O interstitial in amorphous InGaZnO₄ (cooling rate 3 K/ps), at a site where it rests at charge 0 as a peroxide ion, with O bonded to Zn at 1.97 Å, Ga at 2.11 Å, In at 2.29 Å, and O bonded to Zn at 2.08 Å, Zn at 2.14 Å, Fermi level at the conduction band minimum, against ½O2
functional: DD-PBE0
remark: a learned potential made the glass; not checked against measurements, and a related check on crystals missed; one site in one model; includes a lasting rearrangement of the glass
charged-state formation energy (q = 0): 1.14 eV

MeCp adsorbed on Ir(111)
functional: rev-vdW-DF2
remark: this method missed its lab check
formation energy with CH₄(g) and H₂(g) as reference states: 4.09 eV

interstitial O₂ molecule in amorphous In-Ga-Zn oxide (In:Ga:Zn = 4:1:1), void-adjacent site, q = 0 geometry: triplet O₂, d(O–In) = 2.49 Å, no metal bond on the second O, EF = E_CBM, referenced to gas-phase O₂
functional: HSE06 hybrid DFT
remark: a learned potential made the glass; not checked against measurements, and a related check on crystals missed; without dispersion; one site in one model; includes a lasting rearrangement of the glass
charged-state formation energy (q = -1): 0.87 eV

C2 adsorbed on Si-terminated PtSi(011) (axes b < a < c)
functional: RPBE//rev-vdW-DF2
remark: the same calculation in rev-vdW-DF2 missed its lab check
formation energy with CH₄(g) and H₂(g) as reference states: 5.45 eV

B2* on Mo(110)
functional: r²SCAN+rVV10//rev-vdW-DF2
remark: the same calculation in rev-vdW-DF2 missed its lab check
formation energy with BH₃(g) and H₂(g) as reference states: -2.36 eV

F_O in amorphous In-Ga-Zn-O (In:Ga:Zn = 1:1:2), O site, d(O–Zn) = 1.88, 1.88 Å and d(O–In) = 2.08 Å in the pristine structure, EF = E_CBM, chemical potentials from ½F₂ and ½O₂
functional: DD-PBE0
remark: a learned potential made the glass; not checked against measurements; one site in one model; may include the glass's own relaxation
charged-state formation energy (q = +1): -0.62 eV

an O vacancy near the interface of amorphous HfO2 on amorphous InGa3Zn2O8, 0.7 Å into the amorphous InGa3Zn2O8 from interface 1, at a site bonded to 1 Ga + 1 Hf + 1 Zn, Fermi level at the VBM of amorphous InGa3Zn2O8, against O2 molecules
functional: HISS
remark: one site in one model; a nearby site is lower; a lower state of another sort isn't counted; not converged with the cell's size; a lower structure may be missing; not checked against measurements
ΔHf (q = +2): -3.81 eV

(CH₃)₃CN(ads) on Mo₃Si(110) with Si termination
functional: r²SCAN+rVV10//rev-vdW-DF2
remark: the same calculation in rev-vdW-DF2 missed its lab check
reaction energy to form it from the gases CH₄, NH₃ and H₂: 2.23 eV

hydrogen interstitial defect in amorphous In-Ga-Zn oxide of metal composition In:Ga:Zn = 1:3:2, averaged over sites, EF = CBM, ½H₂ reference
functional: r2SCAN meta-GGA
remark: a learned potential made the glass; not checked against measurements; some of its traps are shallow in r2SCAN, and may ionise in a larger cell
charged-state formation energy (q = -1): 0.69 eV

an O vacancy in amorphous In-Ga-Zn oxide (In:Ga:Zn = 3:2:1), mean over 5 sites with 1 In + 2 Ga around the O site, Fermi level at the conduction band minimum, against ½O2
functional: HSE06 hybrid DFT
remark: a learned potential made the glass; not checked against measurements
charged-state formation energy (q = +2): 2.92 eV

Al₃Sc(111) slab, Al/Sc-terminated, with adsorbed atomic N
functional: optB88-vdW//rev-vdW-DF2
remark: the same calculation in rev-vdW-DF2 missed its lab check
formation energy with NH₃(g) and H₂(g) as reference states: -0.56 eV

AlH(1,1,1,5,5,5-hexafluoro-2,4-pentanedionate) on the Rh(111) surface, hfac: hexafluoroacetylacetonate
functional: optB88-vdW//rev-vdW-DF2
remark: the same calculation in rev-vdW-DF2 missed its lab check
E_form (ref. Al(s), H₂O(g), CH₄(g), HF(g), H₂(g)): 5.05 eV

interstitial O₂ molecule in amorphous In-Ga-Zn oxide (In:Ga:Zn = 5:1:6), void-adjacent site, q = 0 geometry: triplet O₂, d(O–Zn) = 2.27 Å, no metal bond on the second O, EF = E_CBM, referenced to gas-phase O₂
functional: HSE06 (relaxed in HSE06)
remark: a learned potential made the glass; not checked against measurements, and a related check on crystals missed; without dispersion; one site in one model
charged-state formation energy (q = 0): 1.11 eV
charged-state formation energy (q = -1): 0.42 eV
charged-state formation energy (q = -2): 0.02 eV

Ir(PF₃)₃ on the silicon-terminated IrSi(011) surface, Miller index referred to axes b < a < c
functional: RPBE//rev-vdW-DF2
remark: the same calculation in rev-vdW-DF2 missed its lab check
formation energy taking Ir(s), HF(g), PH₃(g) and H₂(g) as the reference states: -5.23 eV

Cl_O in amorphous In-Ga-Zn-O (In:Ga:Zn = 10:1:1), averaged over sites, Fermi level at EC, chemical potentials from ½Cl₂ and ½O₂
functional: DD-PBE0
remark: a learned potential made the glass; not checked against measurements; some sites trap no further electrons
charged-state formation energy (q = +1): 1.68 eV

adsorbed CHCHCCH on Ni–Si-terminated NiSi(010) (lattice constants ordered b < a < c)
functional: rev-vdW-DF2
remark: this method missed its lab check
formation energy with CH₄(g) and H₂(g) as reference states: 4.01 eV

Al/Rh-terminated RhAl(110) with adsorbed AlH₂
functional: r²SCAN+rVV10//rev-vdW-DF2
remark: the same calculation in rev-vdW-DF2 missed its lab check
formation energy using bulk aluminum and the gas-phase H₂ molecule as references: -1.67 eV

CHCHCHC adsorbed on Ru/Si-terminated CsCl-type RuSi(110)
functional: optB88-vdW//rev-vdW-DF2
remark: the same calculation in rev-vdW-DF2 missed its lab check
formation energy with CH₄(g) and H₂(g) as reference states: 5.11 eV

star-C4 adsorbed on Si-terminated TaSi2(10-12), star-C4: three bare carbon atoms around a fourth
functional: rev-vdW-DF2
remark: this method missed its lab check
formation energy with CH₄(g) and H₂(g) as reference states: 5.88 eV

atomic Si adsorbed on Si-terminated hexagonal MoSi2(10-11)
functional: r²SCAN+rVV10//rev-vdW-DF2
remark: the same calculation in rev-vdW-DF2 missed its lab check
formation energy with SiH₄(g) and H₂(g) as reference states: -0.62 eV

near-interface O interstitial in Si₄O₅N₂/Si(001), 5.0 Å into the amorphous Si4O5N2 from interface 2, bonded to 1 N + 1 Si at charge 0, bonded to 2 Si at charge -2, Fermi level at the VBM of Si, against O2 molecules
functional: HISS
remark: one site in one model; not checked against measurements
ΔHf (q = 0): -0.15 eV

Ta(CH₃)Cl* on the N-terminated ε-TaN(10-11) surface
functional: RPBE//rev-vdW-DF2
remark: the same calculation in rev-vdW-DF2 missed its lab check
formation energy taking Ta(s), CH₄(g), HCl(g) and H₂(g) as the reference states: -1.02 eV

interstitial H near the interface of GeO2 on Ge(001), 6.3 Å into the Ge from interface 1, bonded to 2 Ge at charge +1, bonded to 1 Ge at charge -1, Fermi level at the VBM of Ge, against H2 molecules
functional: r2SCAN meta-GGA
remark: one site in one model; its depth differs with its charge; not checked against measurements
ΔHf (q = -1): 1.71 eV

F_O in amorphous In-Ga-Zn-O (In:Ga:Zn = 2:2:1), O site, d(O–Ga) = 1.83, 1.99 Å and d(O–In) = 2.14 Å in the pristine structure, EF = E_CBM, chemical potentials from ½F₂ and ½O₂
functional: r2SCAN meta-GGA
remark: a learned potential made the glass; not checked against measurements; one site in one model; in a larger cell the conduction band may take its electrons
charged-state formation energy (q = -1): 0.99 eV

CNC(CH2)NC adsorbed on Ru(0001) precovered with 7.9 CH per nm², 1.02 nm² cell
functional: rev-vdW-DF2
remark: this method missed its lab check on clean surfaces; the layer rearranges into a lower form than its reference; the layer has a lower arrangement that the search missed
reaction energy to form it from the gases CH₄, NH₃ and H₂: 5.77 eV
change in adsorbate binding energy from the clean surface (positive = weakened, negative = strengthened): 0.52 eV

adsorbed CHCHCCCH on CoSi(100) (mixed Co/Si termination, 16.2 Si/nm² preadsorbed), slab cell with a surface area of 1.17 nm²
functional: r²SCAN+rVV10//rev-vdW-DF2
remark: the same calculation in rev-vdW-DF2 missed its lab check on clean surfaces; the surface itself rearranges; the layer rearranges into a lower form than its reference; an adsorbed state may be short-lived; the layer is metastable; the slab's lower magnetic state isn't used
formation energy with CH₄(g) and H₂(g) as reference states: 6.87 eV
change in adsorbate binding energy from the clean surface (positive = weakened, negative = strengthened): 0.08 eV

atomic O adsorbed on Al-terminated RuAl(100) precovered with 20.5 O per nm², slab cell with a surface area of 1.07 nm²
functional: RPBE//rev-vdW-DF2
remark: the same calculation in rev-vdW-DF2 missed its lab check on clean surfaces; the surface itself rearranges; an adsorbed state may be short-lived; the layer has a lower arrangement that the search missed; may include a further rebuilding of the surface
formation energy with H₂O(g) and H₂(g) as reference states: -0.66 eV
change in adsorbate binding energy from the clean surface (positive = weakened, negative = strengthened): 0.16 eV

N/Ti-terminated TiN(100) with adsorbed Ti(NH₂)F
functional: rev-vdW-DF2
remark: this method missed its lab check
formation energy taking Ti(s), HF(g), NH₃(g) and H₂(g) as the reference states: -2.83 eV

vacant O site near the boundary between Al₂O₃ and GaN(0001), interface 1 between GaN (Ga face, (0001)) and amorphous Al₂O₃, 4.8 Å into the Al₂O₃, 3 Al nearest neighbours, EF at VBM (GaN), with respect to O₂ molecules
functional: HSE06 hybrid DFT
remark: one site in one model; not converged with the cell's size; not checked against measurements
ΔHf (q = +1): 4.52 eV

H_i point defect near the interface of a-SiO₂ on a-InGaZnO₄, 1.9 Å into the amorphous InGaZnO4 from interface 2, bonded to 1 O at charge +1, bonded to 1 O at charge -1, Fermi level at the VBM of amorphous InGaZnO4, against H2 molecules
functional: HISS
remark: one site in one model; the H stays a proton, with its electrons on the stack's own atoms; not checked against measurements
ΔHf (q = 0): 1.50 eV
ΔHf (q = -1): 4.16 eV

Al/Co-terminated CoAl(110) with adsorbed Al(C₂H₅)₃Cl
functional: r²SCAN+rVV10//rev-vdW-DF2
remark: the same calculation in rev-vdW-DF2 missed its lab check; the slab's lower magnetic state isn't used
formation energy taking Al(s), CH₄(g), HCl(g) and H₂(g) as the reference states: 1.51 eV

SiH₂Cl(ads) on NbSi₂(10-12) with Si termination
functional: optB88-vdW//rev-vdW-DF2
remark: the same calculation in rev-vdW-DF2 missed its lab check
reaction energy to form it from the gases SiH₄, HCl and H₂: -1.60 eV